reaction Rh(C2H4)2(Cp)* → Rh(cyclo[CCHCHCHCH])(C2H4)2* + H* on Rh(111) precovered with 5.1 O per nm², 1.57 nm² cell by rev-vdW-DF2 → C-H distance in the transition state (breaking bond) 1.64 Å, magnitude of the transition state's imaginary frequency (rigid slab) 749 cm-1, net Bader charge on the adsorbate in the transition state 0.34 e, zero-point correction to the forward barrier -0.20 eV
H-containing amorphous SiOCN (11 at.% H, simulated as Si40O40N18C10H14), one NO molecule by transition-state theory on r2SCAN on r2SCAN+rVV10 geometries (remark: not checked against measurements; the glass is a bond-switching model; the search can miss sites where the gas takes an electron or reacts; may hold only below about 10^5 Pa; uncertain by an order of magnitude or more; a real film may be far more permeable; in some cells the top is approximate, as no saddle converged, or the gas only turns or shifts at the saddle) → log10 of the permeability in mol/(m s Pa) (dilute gas, 25 °C, median over 5 cells) -27.2
gaseous TeH(SH), name: hydrido(sulfanyl)tellurium by ωB97M-V without VV10//ωB97X-D3(BJ) → dipole moment 0.98 D
InGaZnO4 (space group P2/m), vacancy of In next to a vacancy of O, Ga and Zn ordered in rows, charge 0, spin 1/2, on the In site with 6 O at a mean 2.19 Å and the O site with 3 In and 1 Zn at a mean 2.12 Å, about Cs symmetry, nucleus: In with 6 O at 2.12 to 2.28 Å, 3.99 Å from the atom with the most spin, mean of 2 alike by r2SCAN on HSE06 geometries → quadrupole coupling eQVzz/h of ¹¹⁵In -131 MHz, net spin on the atom (in its Voronoi cell) 0.000 electrons
HfSiO4 (space group I41/amd), Zn on Hf's site by r²SCAN (remark: this charge state isn't settled) → Bader charge of the Zn atom (defect charge +1) 1.47 e
α-cristobalite SiO2(101) surface with 4.9 single silanol groups per nm², band of the torsion of OH bonded to Si (mixed with the bend of OH bonded to Hf; one mode per cell) at the reacting site after the step Hf-O-H* + SiH3(NiPr2) → Hf-O-SiH3* + HNiPr2 (earlier: HfCl4 binds at O-H and loses Cl as HCl, then H2O replaces the grafted group's Cl with OH, releasing HCl (three times)), 1.6 nm² cell by PBEsol (remark: such values missed their lab check in r2SCAN+rVV10; the product may have lower forms) → harmonic wavenumber 854 cm-1
beta-Ga2O3 (space group C2/m, #12), O_i, charge +1, at a 3-fold site of O, C1 symmetry, local vibrational mode: the only one, mainly a stretch of O-O by r²SCAN (remark: its lab check passed, but had no case like this) → isotope shift of the harmonic wavenumber (¹⁸O in place of ¹⁶O at the defect's O) -32.5 cm-1, isotope shift of the harmonic wavenumber (¹⁸O in place of ¹⁶O at an O 1.33 Å from the defect's O) -31.9 cm-1
HfO2 (space group P21/c, #14), baddeleyite structure, axes a < b < c, β = 100°, in uniaxial strain normal to (100), lateral lattice held by r²SCAN → longitudinal modulus (at small strain) 365 GPa
Ru(0001) surface with a 1/4 ML p(2×2) oxygen adlayer in hcp hollow sites, Si atom (in SiH; bonded to H, and to O and 3 Ru of the surface; one of 2 alike) of reacted Si2H6 (split into 2 × SiH2 (on O and Ru) and 2 × H (on Ru)), coverage 0.99 per nm² by r2SCAN on r2SCAN+rVV10 geometries (remark: other products may be lower) → Bader charge of Si (ground state) 2.17 e, Bader charge of Si (with the core hole, counting its charge) 1.25 e, adsorbate's gain of Bader electrons with the core hole (which overstates the charge transfer) 1.62
electron-induced dipolar dissociation of gaseous VOCl2 into Cl⁻ and VOCl⁺ by ωB97M-V//ωB97X-D3(BJ) (remark: not checked against measurements) → thermochemical threshold energy at 0 K 9.22 eV
the aqueous cleavage of the Si-Si bond of SiH(OSiH3)(SiH3)-SiH3 (a cluster model of silicon's native oxide) by HF2⁻, 3 further explicit waters, etchant at 1 mol/L, associative path by ωB97M-V/SMD//B3LYP-D4 (remark: this method missed its lab check; rough, as its top isn't a saddle) → gas-phase electronic part of the Gibbs energy barrier at 25 °C -10.8 kJ/mol, continuum solvation part of the Gibbs energy barrier at 25 °C 28.2 kJ/mol, zero-point part of the Gibbs energy barrier at 25 °C 9.1 kJ/mol, thermal enthalpy part of the Gibbs energy barrier at 25 °C 1.5 kJ/mol, entropic (-TΔS) part of the Gibbs energy barrier at 25 °C 49.9 kJ/mol
Si (space group Fd-3m, #227), ordered alloy formed by replacing 1 out of every 32 Si atoms with B, neutral Si31B cell of symmetry I-43m, in shear on (111) along [11-2], other stresses relaxed by r²SCAN → distance between the Si-Si neighbours that the load stretches most (at 17.5% shear strain) 2.418 Å, distance between the Si-Si neighbours that the load stretches most (at 21% shear strain) 2.432 Å, distance between the Si-Si neighbours that the load stretches most (at 24.5% shear strain) 2.443 Å, distance between the Si-Si neighbours that the load stretches most (at 28% shear strain) 2.454 Å, distance between the Si-Si neighbours that the load stretches most (at 31.5% shear strain) 2.467 Å, distance between the Si-Si neighbours that the load stretches most (at 35% shear strain) 2.476 Å